Simulation summary

With LDA, we obtain for SnZrS4 (P-3m1) an average electron effective mass of 0.46 mₑ.